PW91 run on triclinic Zr₂TiHfO₈ (P1̄, No. 2) (remark: doubtful: it includes the strain energy of another functional's geometry) finished: enthalpy of mixing ΔH_mix from the P21/c end members HfZrO₄ and TiZrO₄ = 8.591 meV atom⁻¹